formula  space group  theory  shear modulus μ [GPa]  Young's modulus (Y) [GPa]
BrH2Sc  R-3m  r2SCAN  19  47
PdAu6Tl  I4/mmm  r2SCAN  24  67
InTaF6  P2/c  r2SCAN  6  15
CuGe8N16Zn7  P1  r2SCAN  89  229
Al9Ba2Ir9  P4/nmm  r2SCAN+rVV10  59  141
KNiP  P4/nmm  r2SCAN  9  22
Al8EuGa8Mg7O32  C2  r2SCAN  107  272
N4Sc3Zr  Pm-3m  r2SCAN  177  423
HfF4  R3m  r2SCAN+rVV10  44  116
Cr5O12  Ia-3d  r2SCAN+U  38  96
BrInSn2Te2  P21/m  r2SCAN+rVV10  14  35
NiSi4Te2Zr2  I4/mmm  r2SCAN  35  82
Sc2ZrTlP2Se2  R-3m  r2SCAN  46  114
B14Hf3In9O42PbTl  R3  r2SCAN  54  142
Rb2VSe3  C2/m  r2SCAN  6  15
InLi6N3  Pnma  r2SCAN  59  141